HSE06 predicts that Ca2Ti3O8 [C2/m] has a calculated energy gap of 4.42 eV.

r2SCAN+U predicts that NiCoP2O7 [C2] has a calculated energy gap of 3.75 eV.

HSE06 predicts that BaHfSe3 [P6_3/mmc] has a calculated energy gap of 0.19 eV.

r2SCAN+rVV10 predicts that C8H7NO6 [P21/m] has a calculated energy gap of 2.99 eV.

HSE06 predicts that BaZrSe2S [P4/mmm] has a calculated energy gap of 0.82 eV.

HSE06 gives Gd3ReO7 [Cmcm] a calculated energy gap of 1.63 eV.

HSE06 gives C8H10N4O4S [P-1] a calculated energy gap of 2.43 eV.

r2SCAN predicts that Fr4Pd(PO4)2 [P-1] has a calculated energy gap of 2.40 eV.

HSE06 predicts that BaMg2Sn2O7 [I4/mmm] has a calculated energy gap of 3.20 eV.

HSE06 gives LiTlSrBr4 [P2_1/m] a calculated energy gap of 4.91 eV.

HSE06 predicts that Sr3LaFe4O12 [Im-3m] has a calculated energy gap of 0.00 eV.

HSE06 gives Tl2UPuBr8 [P2/m] a calculated energy gap of 1.67 eV.

r2SCAN+rVV10 gives KAgZnSe2 [Cmme] a calculated energy gap of 1.74 eV.

r2SCAN gives La3RhGa3 [C2/m] a calculated energy gap of 0.00 eV.

r2SCAN gives Na6O(AsO4)I [F-43m] a calculated energy gap of 2.67 eV.

r2SCAN gives CrPt5 [Cmmm] a calculated energy gap of 0.00 eV.

HSE06 gives CoTeO3 [Pnma] a calculated energy gap of 3.87 eV.

r2SCAN predicts that Nd2Ni12P7 [P-6] (remark: 4f levels left out) has a calculated energy gap of 0.00 eV.

r2SCAN+rVV10 predicts that InSbTe2 [P2_1/m] has a calculated energy gap of 0.00 eV.

HSE06 predicts that Rb2CuMnBr6 [I4/mmm] has a calculated energy gap of 0.89 eV.

HSE06 gives Gd2NF3 [C2/m] a calculated energy gap of 4.16 eV.

HSE06 predicts that Rb3LiPa2S6 [C2/m] has a calculated energy gap of 2.19 eV.

r2SCAN+rVV10 gives C12H17NO4 [P-1] a calculated energy gap of 2.48 eV.

HSE06 predicts that YPd6O8 [Fm-3m] has a calculated energy gap of 0.00 eV.